r²SCAN run on CuTaO3(1 1 1) in C2/m (remark: perhaps lowered by a distortion) finished: E_surf = 0.75 J/m2
r²SCAN run on Ti2Cr2C3 in R-3m finished: bulk modulus B0 = 162 GPa